r2SCAN gives HoNi5Si2 in Immm, no. 71 a formation energy E_f of the most favorable swap defect between two different elements of 1.74 eV. r2SCAN predicts that Mn3Co4Ga in Imm2, no. 44 (elements: metals) has a formation energy E_f of the most favorable swap defect between two different elements of -1.09 eV. r2SCAN gives AgCdInS3 in Cm, no. 8 a formation energy E_f of the most favorable swap defect between two different elements of 0.20 eV. r2SCAN predicts that Tm2Pt in Pnma, no. 62 has a formation energy E_f of the most favorable swap defect between two different elements of 3.19 eV. r2SCAN gives InGaO2 in R-3m a formation energy E_f of the most favorable swap defect between two different elements of 1.25 eV. r2SCAN predicts that Sc2ZnN in Cmcm, no. 63 has a formation energy E_f of the most favorable swap defect between two different elements of 3.86 eV. r2SCAN gives Mn13Fe2 in P-1, no. 2 a formation energy E_f of the most favorable swap defect between two different elements of 0.15 eV. r2SCAN gives MoNi5 in P-62m a formation energy E_f of the most favorable swap defect between two different elements of 0.17 eV.